DFT (r2SCAN) run on Ba2AuP (space group R3m), (11-20) face, 6.8 Å thin film finished: calculated min. direct gap = 0.918 eV
HSE12 run on Cr3Rh4 (space group C2/m), (001) face, 11.6 Å thin film finished: calculated band gap = 0.00 eV
hybrid DFT (HSE06) run on W2Mo7Pt3 (space group Pm), neutral vacancy on the Mo sublattice (VMo) (site 3 of 4), 24 atoms/cell finished: DOS within ~0.4 eV of EF = 0.671 states/eV per atom
rMS-RPBEl run on CaOF (space group C2/m), P on the O site (PO), 1 in every 8 substituted (remark: doubtful: it includes the strain energy of another functional's geometry) finished: substitution energy E_sub = 3.08 eV